r²SCAN+rVV10 predicts that hexagonal Co(0001) on top of orthorhombic SrZnO2(001) has a shortest distance across of 1.97 Å and an interface dipole of 1.58 eV. r²SCAN gives Pt3Ag on an amorphous Al2O3 substrate (remark: a learned potential made the glass; this method failed a lab check: effective work function on HfO₂) an effective work function of 4.83 eV. r²SCAN+rVV10 with HSE06 band edges gives CdCl2 on MgPSe3 an electron barrier from the lower sheet into the upper of -0.0125 eV. r²SCAN+rVV10 with HSE06 band edges predicts that Fm-3m CoSi2(111) on I-42d MgGeP2(110) (remark: this method failed a lab check: a barrier's change between two metals on one substrate) has an electron barrier of 0.968 eV and a hole barrier of 1.12 eV. r²SCAN+rVV10 predicts that orthorhombic PbBi2S4(001) on top of cubic GaAs(100), fit 2 has a shortest distance across of 2.33 Å and an interface dipole of -0.428 eV. r²SCAN+rVV10 gives monoclinic CuNbO3(021) on top of trigonal PtS2(0001) a work of separation of 0.380 J/m², a shortest distance across of 2.42 Å and an interface dipole of 0.163 eV. r²SCAN+rVV10 with HSE06 band edges predicts that a cubic Lu2O3(110)/trigonal La2O3(0001) junction has a valence offset (film less substrate) of -0.00287 eV and a conduction offset (film less substrate) of 0.439 eV. r²SCAN predicts that amorphous Al0.5B0.5O0.6N0.6 on GaN (remark: a learned potential made the glass) has an insulator density of 2.33 g/cm³ and an insulator's optical permittivity of 2.92. r²SCAN+rVV10 gives Rh(111) deposited on KCl(110) (rock salt structure) a spacing of 2.64 Å. r²SCAN+rVV10 with HSE06 band edges predicts that a fergusonite GdNbO4(22-1)/trigonal CaMg2As2(0001) junction, fit 2 (remark: 4f levels left out) has a valence offset (film less substrate) of -3.77 eV and a conduction offset (film less substrate) of -0.421 eV. r²SCAN+rVV10 predicts that cubic Na2S(111) on top of hexagonal WSe2(0001) has a work of separation of 0.274 J/m², a shortest distance across of 3.05 Å and an interface dipole of -0.604 eV. r²SCAN+rVV10 with HSE06 band edges predicts that fcc Cu(100) on top of orthorhombic BaNb2O6(010) (remark: this method failed a lab check: a barrier's change between two metals on one substrate) has an electron barrier of 0.320 eV and a hole barrier of 4.02 eV.